DFT results

Pb6S3SeTe2 [P2/m]
functional: PET-OMat-S (machine-learned potential)
average volume per atom: 30 Å³ per atom

Zn6SeTe5 [No. 156], uniaxial strain ∥ [1-100]: -1%
functional: GGA-PBEsol
a-axis length: 4.207 Å
lattice parameter c: 20.92 Å
crystallographic density Dx: 5.704 g/cm3
average nearest-neighbour interatomic distance: 2.572 Å
minimum first-shell distance around Te: 2.603 Å
longest Te bond length in the first coordination shell: 2.638 Å

CSi4 [C2/m]
functional: GGA-PBEsol
crystallographic density Dx: 2.641 g/cm3
average nearest-neighbour interatomic distance: 2.025 Å
a-axis length: 11.56 Å
cell length b: 3.495 Å
lattice parameter c: 8.805 Å
β (conventional cell): 118.5 deg

cubic barium titanate
functional: r²SCAN
remark: doubtful
direction-averaged hole mass mh (harmonic mean): 1.191 m_e